Within r2SCAN+rVV10, zinc blende AlN with In on 8.33% of the cation sites and Lu on 8.33% of the cation sites (stress-free, one quasi-random Al40In4Lu4N48 cell) is found to have a Bader charge of Al (average) of 2.49 e, a Bader charge of Lu (average) of 1.91 e, a Bader charge of In (average) of 1.49 e and a Bader charge of N (average) of -2.36 e.
Within r2SCAN, an O atom (neighbours Ga at 1.85 Å (which has 4 O), Zn at 1.94 Å (4 O), In at 2.05 Å (2 O); 3.57 Å from the defect) at an O vacancy holding one H (charge 0; as H on metal; the missing O was bonded to 1 In and 2 Zn; nearest metals Zn at 1.8 Å, Zn at 1.9 Å, In at 2.5 Å, Zn at 2.8 Å and In at 3.0 Å) in a-In–Ga–Zn–O with cation ratio In:Ga:Zn = 1:1:4 (remark: a learned potential made the glass; this form is never the stable one in HSE06) is found to have a site-projected s spin magnetisation (PAW sphere) of 0.005 electrons and a p-orbital spin population in the atom's PAW sphere of 0.098 electrons.
the gas-phase oxidative-addition pathway from RhCl₃ + Si₂H₆ to Rh(SiH₃)₂Cl₃ was studied in ωB97X-D3(BJ) (remark: a species has a lower, rearranged form; an atom bridges the metal and another atom in the product; a species is a high-lying triplet, not what would really form), where its Hirshfeld charge on Rh in the product equals 0.35 e.
Within rev-vdW-DF2//r2SCAN+rVV10, the ligand transfer F* + Hacac → acac* + HF, which hands acac to the added Ga atom (originally bonded to 6 F) on GaF3(01-12) with one added GaF3 unit (2.01 nm² cell) (remark: r2SCAN+rVV10 missed its lab check on barriers; a bond has opened before the start, over an unknown barrier; a higher saddle may lie on the way; the barrier may be largely the molecule's release from another site) is found to have an intrinsic activation energy (relative to the adsorbed reactant) of 1.32 eV, a transition-state energy vs. reactants at infinite separation of -0.56 eV and a reverse activation energy from the adsorbed products of 0.21 eV.
Dissolved Be in Ta2C [P-3m1] (rich limits set by the pure elements or spontaneous vacancies, ignoring other compounds) was studied in RPBE on r2SCAN geometries (remark: the same calculation in r2SCAN missed its lab check), where its Q (V_Ta mechanism, equilibrium, Ta-rich, from the most stable site) equals 9.29 eV and its equilibrium activation energy for diffusion by the Ta vacancy mechanism, relative to its most stable site (C-rich limit) equals 6.92 eV.
Within B2GP-PLYP-D3(BJ)//ωB97X-D3(BJ), the gas-phase dissociation Hf(OMe)4(OMe2) → Hf(OMe)3(OMe2) + OCH3 (remark: not checked against measurements) is found to have a 0 K bond dissociation energy of 5.22 eV.
the reaction Co(iPr-dad)2* → Co(CH3CH(CH3)NCHCNCH(CH3)CH3)(iPr-dad)* + H* on Si-terminated CoSi2(111) precovered with 5.4 Cl per nm² (1.49 nm² cell, iPr-dad: 1,4-diisopropyl-1,4-diazabutadiene) was studied in optB88-vdW//rev-vdW-DF2 (remark: the same calculation in rev-vdW-DF2 missed its lab check on clean surfaces' barriers; the barrier may be too high, as the path starts above the reactants' lowest state; any barrier to entering the layer is left out), where its transition-state level on the energy profile, with the gas-phase reactant as zero equals -1.43 eV.
a regular Hf-O bond near the interface of HfO2 on In-terminated InAs(001) (3.2 Å into the amorphous HfO2 from interface 1, the upper cation-terminated (001) face of InAs against HfO2, total charge 0, reaction: among the atoms of Hf-O + H2, a step that breaks In-O, In-O, O-Hf, O-Hf, Hf-O and H-H and forms In-O, In-H, O-Hf, O-H, O-Hf, Hf-O and Hf-O) was studied in r2SCAN (remark: one path at one site in one model; not checked against measurements), where its EIS relative to neutral site + H₂(g) equals 0.35 eV and its energy of the final state with respect to the neutral site plus free H₂ equals 0.68 eV.
Within PBE0-D3(BJ) on r2SCAN+rVV10 geometries, the reaction Si-O + H2S → Si-SH + H-O of one molecule with one Si-O bond in Si₂₂C₂₂O₃₃H₆₆ supercell representing low-k OSG (SiCOH) with one terminal methyl per Si (single typical site: bond length 1.62 Å, Si under attack with 3 O and 1 C neighbors, departing O with 2 Si neighbors and a bond angle of 148°) (remark: barely checked against measurements; the glass is a bond-switching model; probably about 0.2 eV too low, to judge by coupled cluster on molecules) is found to have a ΔE‡ (relative to the separated gas molecule and glass) of 1.66 eV and a barrier height from the molecule's lowest-energy configuration adjacent to the bond of 2.11 eV.
Within r2SCAN on HSE06 geometries, hydrogen at an interstitial site complexed with a missing aluminum atom in theta-alumina [C2/m] (charge 0, spin 1, on the Al site with 4 O at a mean 1.77 Å, about C1 symmetry, nucleus: Al with 6 O at 1.85 to 2.02 Å, 1.9 Å from the atom with the most spin, mean of 2 alike) is found to have an aluminum-27 nuclear quadrupole coupling eQV_zz/h of 3.27 MHz and a Voronoi atomic spin population ρ of -0.006 electrons.
Within LAK on r2SCAN geometries, an O atom (bonded to 2 In and 1 Ga; 3.82 Å from the defect) at an O vacancy holding two H (charge +2; as one H on metal and a hydroxyl; the missing O was bonded to 2 In and 2 Ga; nearest metals Ga at 2.0 Å, In at 2.3 Å, Ga at 2.3 Å, In at 3.0 Å and In at 3.3 Å) in amorphous In-Ga oxide (In:Ga = 1:1) (remark: such values missed their lab check; a learned potential made the glass) is found to have a ¹⁷O quadrupole coupling constant (C_Q) of 5.51 MHz.
Within PBEsol, boundary diffusion of Sb in fcc Rh along the Σ11 (113)[1-10] symmetric tilt boundary (remark: the same calculation in r2SCAN missed its lab check) is found to have an energy of substitutional Sb above the most favourable Sb configuration there of 0.00 eV and an energy difference between the substitutional Sb–vacancy pair on Rh sites and the most stable state of Sb there of 1.13 eV.
the fragmentation of adsorbed AlH(CH₃) into AlH and CH₃ adspecies on Al-terminated Ni₂Al₃(10-11) was studied in harmonic transition-state theory on rev-vdW-DF2 (remark: this method missed its lab check on barriers), where its log10(k1/s⁻¹), forward step, T = 200 °C equals 6.3, its log10(k1/s⁻¹), forward step, T = 300 °C equals 7.3, its log10(k1/s⁻¹), forward step, T = 400 °C equals 8.0 and its 300 °C reverse rate constant per site at unit coverages, log10(k/s⁻¹) equals 6.4.
a freestanding (0001)-oriented α-Al₂O₃ (corundum structure, R-3c) film 7 cation layers thick (hkl for a, b, c = 4.8, 4.8, 13.0 Å, (2×2) lateral supercell, no adsorbates, 2 Ca_Al and 1 V_O in each 78 Å² surface cell, dopants mid-film) was studied in r2SCAN+rVV10 (remark: not checked against measurements; includes a lasting rearrangement of the host), where its ECN_av(Ca) equals 5.45, its avg. bond length (Ca) equals 2.220 Å, its mean Ca Bader charge equals 1.56 e, its shortest Ca–Ca distance equals 4.01 Å, its minimum distance r_min from Ca to the O vacancy site equals 1.33 Å and its mean bond-vector change far from the dopant atoms equals 0.06 Å.
Within r2SCAN+rVV10, one Ne atom in amorphous phase of Ta₂O₅ (most favorable site in one cell, center to nearest glass atom 2.55 Å before insertion, shortest contact after insertion 2.63 Å for Ne–O, no thermal motion) (remark: a learned potential made the glass) is found to have a highest harmonic frequency of the guest (host atoms fixed) of 160 1/cm, an ω_harm of the guest (2nd highest mode, fixed host) of 110 1/cm and a harmonic vibrational frequency of the guest's 3rd highest mode with the glass atoms frozen of 80 1/cm.
Within rev-vdW-DF2 on r2SCAN+rVV10 geometries, atomic sulfur (one atom) on a freestanding monolayer h-BN nanosheet with a single B-site vacancy (remark: barely checked against measurements) is found to have an E(host) + E(free atom) − E(host + atom) at the lowest-energy site of 6.78 eV and an energy of the deepest site relative to adsorption on the pristine sheet of -5.80 eV.
Within r2SCAN+rVV10, Nb_4/Si(100)-p(2×2), clean, asymmetric dimers (lowest-energy structure found, unreacted with the surface) (remark: this method missed its lab check; an atom lies within the surface; the flat form isn't level) is found to have an E_f/atom, referenced to the bulk metal of 0.58 eV and an average binding energy per atom of the supported cluster, free-atom reference (positive = bound) of 6.18 eV.
A Zn atom (bonded to 4 O; 3.77 Å from the defect) at an O vacancy (charge 0; the missing O was bonded to 3 In; nearest metals In at 1.8 Å, In at 2.0 Å, In at 2.5 Å, Zn at 3.4 Å and Ga at 3.5 Å) in a-In–Ga–Zn–O with cation ratio In:Ga:Zn = 2:3:1 was studied in LAK on r2SCAN geometries (remark: such values missed their lab check; a learned potential made the glass), where its ⁶⁷Zn quadrupole coupling constant (C_Q) equals 30.2 MHz.
Within ωB97M-V//ωB97X-D3(BJ), the ligand redistribution RhF₆(g) + Ga(CH₃)₃(g) → Rh(CH₃)F₅(g) + Ga(CH₃)₂F(g) is found to have an Eckart transmission coefficient for the highest-energy transition state at 100 °C of 1, an Eckart transmission coefficient for the highest-energy transition state at 200 °C of 1, an Eckart transmission coefficient for the highest-energy transition state at 300 °C of 1 and an Eckart transmission coefficient for the highest-energy transition state at 400 °C of 1.
a single W adatom on Cu(111) with Sn in a quarter of its top layer was studied in transition-state theory on RPBE with r2SCAN+rVV10's prefactor (remark: not checked against measurements; the adatom is metastable, as it's lower once it enters or rearranges the surface; functionals disagree on its spin; the added element's arrangement is assumed; the prefactor is assumed, and may be tenfold off), where its site-exchange rate per path with a top-layer atom, 25 °C equals 0.046 s⁻¹, its site-exchange rate per path with a top-layer atom, 100 °C equals 26 s⁻¹, its site-exchange rate per path with a top-layer atom, 250 °C equals 36000 s⁻¹ and its site-exchange rate per path with a top-layer atom, 400 °C equals 2e+06 s⁻¹.
Within RPBE, Os [P63/mmc] (in tension along [2-1-10], other stresses relaxed) is found to have a tensile stress (true) at 1% extension of 5.87 GPa, a tensile stress (true) at 2.5% extension of 13.6 GPa, a tensile stress (true) at 5% extension of 23.7 GPa, a tensile stress (true) at 7.5% extension of 30.9 GPa, a tensile stress (true) at 10% extension of 35.1 GPa and a tensile stress (true) at 12.5% extension of 36.1 GPa.
Within DD-RSH-CAM, yttrium substituting for gallium in corundum-type gallium oxide (remark: a further charge may be stable) is found to have a maximum stable charge state, q_max of 1 e.
the third intermediate in the aqueous cleavage of the Si-Si bond of SiF3-SiH(SiH3)2 (a cluster model of silicon) by water (3 further explicit waters, in pure water, associative path; at this point: adduct) was studied in B3LYP-D4/C-PCM, where its Si-Si bond distance (bond to the leaving group) equals 2.344 Å, its interatomic distance between Si and O in the new bond equals 1.695 Å and its angle between the newly bound group and the leaving group at the reaction center equals 123 deg.
Gold substituting for zinc in sphalerite (zinc sulfide) (total magnetization (μB): 1 for q = 0, 0 for q = -1) was studied in HISS (remark: such barriers missed their lab check, and real ones can be far lower), where its Marcus-theory energy barrier to hole capture, initial charge -1 equals 0.54 eV.
Within PBEsol on rescaled r2SCAN geometries, an isolated 2.29 nm thick (110) slab of cubic platinum dialuminide [Fm-3m] (11-layer slab at 300 K, current in the [001] direction) (remark: not checked against measurements) is found to have a conductance per unit width in the ballistic limit of 20.5 G₀/nm, a Sharvin conductance per unit cross section GSh/A of 0.691 ×10¹⁵ S/m², a conductance per unit cross section relative to bulk in the ballistic limit of 0.749 and a σ/σ_bulk in the constant relaxation time approximation with τ = τ_bulk of 0.531.
Hydrogen at an interstitial site complexed with fluorine substituting for oxygen in tetragonal hafnium silicate [I4₁/amd] (charge +1, spin 1/2, about C1 symmetry, nucleus: Hf with 8 O at 2.11 to 2.27 Å, 4.11 Å from the atom with the most spin) was studied in HSE06 (remark: this charge is never the stable one), where its Voronoi atomic spin population ρ equals 0.005 electrons and its d-orbital spin population in the atom's PAW sphere equals 0.005 electrons.
Within r2SCAN on r2SCAN+rVV10 geometries, intact adsorbed SiH2(NHtBu)2 on bare (-111) surface of monoclinic HfO₂ (coverage 0.76 × 10¹⁴ cm⁻²) (remark: at best metastable, as a reacted form is lower) is found to have a ΔVL on adsorption with respect to the adsorbate-free substrate of -0.74 eV.
F on O's site next to F on O's site in Si2N2O [Cmc21] (charge -1, spin 1/2, about Cs symmetry, nucleus: N with 3 Si at 1.71 to 1.80 Å, 1.8 Å from the atom with the most spin, mean of 2 alike) was studied in DD-PBE0 on HSE06 geometries (remark: this charge is never the stable one), where its isotropic part of the nitrogen-14 hyperfine tensor equals 19.7 MHz, its nitrogen-14 anisotropic hyperfine parameter (A∥ − a)/2 equals 2.15 MHz, its ¹⁴N nuclear quadrupole coupling constant equals -2.27 MHz and its Voronoi atomic spin population ρ equals 0.052 electrons.
SiH₂I₂* → SiHI₂* + H* on tetragonal MoSi₂(112), Si-terminated, 1.8 C₆H₆ nm⁻² precoverage (A = 1.65 nm²) was studied in r2SCAN+rVV10//rev-vdW-DF2 (remark: the same calculation in rev-vdW-DF2 missed its lab check on clean surfaces' barriers; an adsorbed state may be short-lived), where its activation barrier for the back reaction starting from separately adsorbed products equals 1.31 eV.
crystalline SiGe (F-43m) containing 6.25 S_Si impurities per hundred Si sites (1.5×10²¹ cm⁻³) (non-SOC calculation, atomically ordered alloy, regular array of charge-neutral dopants, local symmetry -43m, undoped lattice constants from r2SCAN) was studied in HSE06 on r2SCAN geometries (remark: not checked against measurements; another form is close in energy, and other methods may prefer it; its carriers are neither clearly free nor bound), where its CBM-referenced L-valley energy of the dopant-free host equals 0.426 eV.
Within r2SCAN-D4/SMD//B3LYP-D4, the aqueous cleavage of the Ge-O bond of Ge(SiH3)3-OH (a cluster model of SiGe) by H2O2 (keeping its O-O bond) (3 further explicit waters, etchant at 1 mol/L, direct path with no adduct) (remark: this method missed its lab check; the change with temperature is unreliable) is found to have a per-bond log10 TST rate (rate in s⁻¹) for 1 M etchant at T = 80 °C of -1.1.
Substitutional Al on the C site at the Lomer dislocation core in cubic carbon [Fd-3m] (Burgers vector 1/2⟨110⟩, line along ⟨110⟩, glide plane (001), core structure: 5/7 ring, one defect per 10.1 Å of line) was studied in r2SCAN (remark: this method missed its lab check in Si; the crystal between the cell's cores is strongly sheared), where its defect–dislocation interaction energy at defect charge q = -1, with attraction counted as positive equals 6.00 eV and its defect–dislocation interaction energy at defect charge q = 0, with attraction counted as positive equals 6.00 eV.